ordered Mg$_{0.5}$Zn$_{0.5}$Se$_2$C$_2$N$_2$ (space group P$\bar{1}$, No. 2) was studied in r2SCAN meta-GGA, where its mass per unit volume equals 3.08 g/cm^3 and its cohesive energy equals 4.46 eV/atom.
When CaBr2 (Pnnm) is measured, the density is 3.38 g/cm³ (298 K) and the cohesive energy is 263.8 kcal/mol (298 K). calcium dibromide (CaBr$_2$) (space group Pnma, No. 62) was studied in r2SCAN meta-GGA, where its mass per unit volume equals 3.88 g/cm^3 and its cohesive energy equals 3.81 eV/atom.
Within r2SCAN meta-GGA, CsInS$_2$ (space group I$\bar{4}$2d, No. 122) is found to have a mass per unit volume of 3.98 g/cm^3 and a cohesive energy of 3.39 eV/atom.
Ti$_3$MoC$_4$ (space group R$\bar{3}$m, No. 166) was studied in r2SCAN meta-GGA, where its mass per unit volume equals 5.88 g/cm^3, its cohesive energy equals 7.02 eV/atom and its electronic density of states at the Fermi level N(E$_F$) equals 0.24 per eV per atom.